Simulation summary

At the r2SCAN meta-GGA level, Tm on AlAs(001) shows an interface energy of -1.93 J/m².
At the r2SCAN meta-GGA level, the (331) surface of Zn8TeSe7 in F-43m shows a surface energy of 0.53 J/m².
At the r2SCAN+rVV10 level, TaON (111̄) [P2₁/c] covered by CaTe (100) [Fm3̄m] shows a work of separation of 0.659 J/m², a shortest distance across of 2.27 Å and an interface dipole of -0.689 eV.
According to r2SCAN+rVV10, I4/mcm Hf2Si(101) on I4/mcm Hf2Ge(101) has a work of separation of 4.92 J/m², a shortest distance across of 2.61 Å and a contact potential of -0.0581 eV.
According to r2SCAN+rVV10, Pnma SrZnO2(001) on P42/mnm SnO2(101) has a work of separation of 2.34 J/m², a shortest distance across of 1.96 Å and an interface dipole of -1.48 eV.
At the r2SCAN+rVV10 level, NiAl (110) [Pm3̄m] covered by Mo₂B (001) [I4/mcm] shows a work of separation of 4.14 J/m², a shortest distance across of 2.49 Å and a contact potential of 0.0252 eV.
At the r2SCAN+rVV10 level, GaS (0001) [P6₃/mmc] covered by ZnO (101̄0) [P6₃mc] shows a work of separation of 0.415 J/m², a shortest distance across of 3.05 Å and an interface dipole of 0.451 eV.
At the r2SCAN+rVV10 level, Cu₂ZnSiTe₄ (001) [I4̄2m] covered by PbTiO₃ (100) [Pm3̄m] shows a work of separation of 0.604 J/m², a shortest distance across of 1.96 Å and an interface dipole of -0.331 eV.
At the r2SCAN+rVV10 level, F-43m AlSb(110) on Fm-3m CaF2(110) shows a work of separation of 0.571 J/m², a shortest distance across of 1.76 Å and an interface dipole of 1.98 eV.
At the r2SCAN+rVV10 level, the (13-3) surface of In3AsP2 in Cc shows a surface energy of 0.79 J/m².
According to HSE06 + spin-orbit coupling, CdS0.6875Se0.3125/Hg0.375Zn0.625Te on GaSb(110) has an electron barrier from the first layer into the second of 0.661 eV, a hole barrier from the first layer into the second of -1.26 eV, a calculated first layer's gap of 1.58 eV and a calculated second layer's gap of 0.985 eV.
At the r2SCAN+rVV10 level, Bi₄Ge₃O₁₂ (100) [I4̄3d] covered by SrO (100) [Fm3̄m] shows a work of separation of 1.21 J/m², a shortest distance across of 1.78 Å and an interface dipole of -2.30 eV.
At the r2SCAN+rVV10 level, MoSe₂ (0001) [P6₃/mmc] covered by AgInSe₂ (110) [I4̄2d] shows a work of separation of 0.232 J/m², a shortest distance across of 3.26 Å and an interface dipole of 0.0300 eV.
At the r2SCAN+rVV10 level, K₂PtCl₄ (100) [P4/mmm] covered by CdBr₂ (0001) [P6₃mc] [4H polytype] shows a work of separation of 0.157 J/m², a shortest distance across of 3.40 Å and an interface dipole of 0.362 eV.
According to r2SCAN+rVV10, HfZrO₄ (001) [P1̄] [baddeleyite (001)] covered by ScS (100) [Fm3̄m] has a shortest distance across of 2.06 Å and an interface dipole of -0.521 eV.
At the r2SCAN+rVV10 with HSE06 band edges level, Si₃N₄ (101̄0) [P6₃/m] with a Pt (100) [Fm3̄m] overlayer, fit 3 (remark: this method failed a lab check: a barrier's change between two metals on one substrate) shows an electron barrier of 3.93 eV and a hole barrier of 1.86 eV.
According to r2SCAN+rVV10 with HSE06 band edges, a FeSi₂ (010) [Cmce]/CdAs₂ (100) [I4₁22] heterostructure has a valence offset (film less substrate) of 0.467 eV and a conduction offset (film less substrate) of 1.18 eV.
According to r2SCAN meta-GGA, orthorhombic Ca₂Ga₂Se₂S₃ (001) in No. 61 has an ionization potential of 5.38 eV.
At the r2SCAN+rVV10 level, I-42d CuInTe2(001) on I4/mmm K2HgO2(001) shows a work of separation of 0.198 J/m², a shortest distance across of 2.91 Å and an interface dipole of 1.69 eV.
According to r2SCAN+rVV10, La₂GeI₂ (0001) [R3̄m] covered by Ta (110) [Im3̄m] has a shortest distance across of 2.98 Å and an interface dipole of 0.582 eV.
At the r2SCAN meta-GGA level, ZnS (110) covered by Ta shows an interface energy of 0.0742 J/m².
According to r2SCAN meta-GGA, InGaAs₂ (110) covered by Hf has an interface energy of -0.851 J/m².
At the HSE06 + spin-orbit coupling level, the junction between Ge₀.₆₅₆₂₅Si₀.₃₄₃₇₅ and Ge₀.₆₂₅Si₀.₃₇₅ (substrate: Si(001)) shows an electron barrier from the first layer into the second of -0.0112 eV, a hole barrier from the first layer into the second of 0.0354 eV, a calculated first layer's gap of 0.668 eV and a calculated second layer's gap of 0.693 eV.
According to r2SCAN+rVV10 with HSE06 band edges, a Xe (110) [Fm3̄m]/ScNiSb (110) [F4̄3m] heterostructure has a valence offset (film less substrate) of -5.10 eV and a conduction offset (film less substrate) of 1.50 eV.